Computed values

formula  symmetry  functional  result
Pa2Rb2S5  Cmce, #64  r²SCAN+rVV10  occupied S 3p band centre relative to the VBM -3.72 eV
CsKTiSeS2  C2/m  r²SCAN+rVV10  splitting of the top two valence bands 0.01 eV
GaIr4La2Ge3  P-4m2, #115  DFT (r2SCAN)  n(Ga 4s) per atom summed over filled states 1.2; band center ε_4s − EF of occupied Ga states -6.92 eV; n(Ga 4p) per atom summed over filled states 2.0; band center ε_4p − EF of occupied Ga states -3.82 eV; n(Ge 4s) per atom summed over filled states 1.3; band center ε_4s − EF of occupied Ge states -9.46 eV
PdYSb2  P4/nmm, #129  DFT (r2SCAN)  CIELAB lightness L* 73; CIE 1976 a* coordinate 11; b* coordinate in CIELAB colour space -3; CIELAB chroma 11
AuRh2Y5  I4/mcm, #140  DFT (r2SCAN)  total spin magnetization with SOC 0.48 μB per formula unit
Ir4YB4  P42/n, #86  DFT (r2SCAN)  interband part of Im ε(ω) at a photon energy of 0.5 eV 47; interband part of Im ε(ω) at a photon energy of 0.75 eV 32; interband part of Im ε(ω) at a photon energy of 1 eV 18; interband part of Im ε(ω) at a photon energy of 1.25 eV 18; interband part of Im ε(ω) at a photon energy of 1.5 eV 17; interband part of Im ε(ω) at a photon energy of 2 eV 19
Ni3Co  P63/mmc, #194  DFT (r2SCAN)  interband part of Im ε(ω) at a photon energy of 0.5 eV 51; interband part of Im ε(ω) at a photon energy of 0.75 eV 31; interband part of Im ε(ω) at a photon energy of 1 eV 41; interband part of Im ε(ω) at a photon energy of 1.25 eV 36; interband part of Im ε(ω) at a photon energy of 1.5 eV 38; interband part of Im ε(ω) at a photon energy of 2 eV 26
CrKBrCl2  P4/mmm, #123  r²SCAN+U+rVV10  dNN(Cr–Cl) 2.45 Å; dNN(Cr–Br) 2.64 Å; dNN(K–Br) 3.46 Å
RuEuCa2O6  Pc, #7  DFT (r2SCAN)  formation energy -2.55 eV per atom
ErHoO2Se  P21/m, #11  DFT (r2SCAN)  dNN(Er–O) 2.18 Å; dNN(Ho–O) 2.20 Å; dNN(Ho–Se) 2.93 Å
MgScInS4  Imma  DFT (r2SCAN)  dNN(In–S) 2.46 Å; dNN(Mg–S) 2.57 Å; dNN(Sc–S) 2.57 Å
BiY3Tl4S8  R-3m, #166  r²SCAN+rVV10  formation energy -1.43 eV per atom
ZrScTe4  P2/m, #10  r²SCAN+rVV10  formation energy -1.08 eV per atom
ScRhAl  Pnma  DFT (r2SCAN)  mean atomic volume 16.9 Å^3/atom
PbSrSe2  P4/mmm, #123  r²SCAN+rVV10 shifted to the HSE06 gap  zero-frequency electronic refractive index 3.14; clamped-ion dielectric permittivity ε(∞) 9.89; index of refraction at 589 nm 4.05; long-wavelength birefringence 0.057; Δn at 589 nm 0.088; direct optical absorption onset E_onset at 1 μm⁻¹ 1.47 eV
La4SiTe2S  P2/m  r²SCAN+rVV10  elastic constant C44 54.1 GPa; elastic constant C55 53.3 GPa; elastic constant C66 38.1 GPa; elastic constant C15 -23.3 GPa; elastic constant C25 22.4 GPa; elastic constant C35 0.1 GPa
GaBa3Sb3  Pnma, #62  r²SCAN+rVV10  elastic constant C44 14.2 GPa; elastic constant C55 16.1 GPa; elastic constant C66 13.4 GPa
Cr2Ga4O9  P-3c1, #165  r²SCAN+U  me* in the ab plane 6.2 m_e; c-axis electron effective mass 6.7 m_e
RhCsTeO6  P312, #149  DFT (r2SCAN)  me* in the ab plane 17 m_e; c-axis electron effective mass 11 m_e
ZnY4SeS2  P2/m, #10  DFT (r2SCAN)  elastic constant C44 63.2 GPa; elastic constant C55 62.2 GPa; elastic constant C66 45.5 GPa; elastic constant C15 -17.9 GPa; elastic constant C25 25.1 GPa; elastic constant C35 -1.1 GPa
TbKGeS4  P21, #4  r²SCAN+rVV10  electric field gradient Vzz at K 0.87 ×10²¹ V/m²; potassium electric field gradient (EFG) asymmetry parameter 0.27; K quadrupolar coupling constant CQ (absolute value) 1.28 MHz; highest NQR transition frequency for K 0.646 MHz; electric field gradient Vzz at Ge -2.92 ×10²¹ V/m²; germanium electric field gradient (EFG) asymmetry parameter 0.78
LiNiS2O8  P1, #1  r²SCAN+U  n(Ni 3d) per atom summed over filled states 8.1; occupied Ni 3d band centre relative to the VBM -2.95 eV; n(S 3p) per atom summed over filled states 1.2; occupied S 3p band centre relative to the VBM -6.31 eV; n(O 2p) per atom summed over filled states 4.9; occupied O 2p band centre relative to the VBM -3.18 eV
SnIn6Ag2  C2/m, #12  DFT (r2SCAN)  average Bader charge of Ag -0.42 e; average Bader charge of In 0.19 e; average Bader charge of Sn -0.29 e
ZnIrNi2Sc4  R-3m, #166  DFT (r2SCAN)  Fermi-level density of states g(EF) in the presence of SOC 0.58 per eV per atom; cohesive energy per atom with spin-orbit coupling (SOC) 4.75 eV per atom